Task: estimate the r2SCAN result for CrMnCoGe in F-43m.
Answer: computed Eg 0.00 eV

Q: What does r2SCAN give for ordered Sr₂MgW₀.₂Mo₀.₈O₆ in P-1?
A: The number of 5d electrons per tungsten atom in filled states is 3.1, the mean energy of the filled tungsten 5d states measured from the valence band edge is -4.19 eV, the number of 4d electrons per molybdenum atom in filled states is 3.3, the mean energy of the filled molybdenum 4d states measured from the valence band edge is -4.20 eV, the number of 2p electrons per oxygen atom in filled states is 5.1 and the mean energy of the filled oxygen 2p states measured from the valence band edge is -2.03 eV.

Q: What does r2SCAN+rVV10 give for CsCuPaTe₄ in P2₁/m?
A: The D(EF) is 0.17 per eV per atom.

Q: What does r2SCAN give for Sc₃Mn₂PtGe₃ in Amm2?
A: The logarithmic volume derivative of the magnetic moment is 0.69 and the K is 107 GPa.

Task: estimate the r2SCAN result for Sc₃Zn₃O in Fd-3m (remark: metallic, and in good metals electrons carry most of the heat).
Answer: ratio of bulk to shear moduli (K/G) 1.35, speed of sound (longitudinal) 6.40 km s⁻¹, shear-wave speed cs 3.91 km s⁻¹, average sound velocity 4.32 km s⁻¹, ΘD 518 K and κ_min 1.3 W/mK

Task: estimate the r2SCAN result for Rb₂UO₂Cl₄·2H₂O in P-1.
Answer: minimum oxygen–hydrogen bond distance d_min 0.97 Å, minimum uranium–oxygen bond distance d_min 1.78 Å, minimum hydrogen–chlorine bond distance d_min 2.38 Å and minimum rubidium–oxygen bond distance d_min 2.89 Å

Q: What does r2SCAN+rVV10 give for C₂H₂Cl₂N₂PbS₂ in P2₁2₁2₁?
A: The energy spacing of the two uppermost valence bands is 0.00 eV.

Q: What does r2SCAN+rVV10 give for CaPbInCl5 in C2/c?
A: The volume per atom is 32.1 Å^3/atom.